Compound & Symmetry & Theory & Reflectance at 450 nm [%] & Reflectance at 550 nm [%] & Reflectance at 633 nm [%] & Reflectance at 650 nm [%] \\
\hline
SrLa2MgN & P4/mmm & r2SCAN+rVV10 & 47 & 49 & 49 & 48 \\
Ca2Ni3CuP4 & P-4m2 & r2SCAN meta-GGA & 26 & 43 & 55 & 56 \\